1. non-crystalline InGaZnO₄, O atom (bonded to 2 Ga and 1 Zn; 3.81 Å from the defect) at interstitial H (charge -1; as a hydroxyl; nearest metals Ga at 2.4 Å, Ga at 2.6 Å, Zn at 2.9 Å, In at 2.9 Å and Zn at 3.0 Å): r2SCAN meta-GGA (remark: not checked against measurements; a learned potential made the glass; it may ionize in a larger cell; metals trap two of the electrons, and in HSE06 such forms are almost never as stable as charge +1; includes a lasting rearrangement of the glass; without the cell's charged background, about 0.2 eV higher per unit of positive charge; with the core hole its sign may differ) initial-state O 1s binding energy relative to the average for oxygen in the defect-free film -0.30 eV, initial-state O 1s core-level binding energy shift relative to the same atom in the defect-free structure 0.01 eV